Computed values

[r2SCAN] tetragonal Be3Cd5Mg2S10 in I-4, (100) face: surface energy per unit area = 0.82 J m-2
[r2SCAN] rhombohedral Nb3OsW in R-3m, (10-17) face: surface energy per unit area = 3.01 J m-2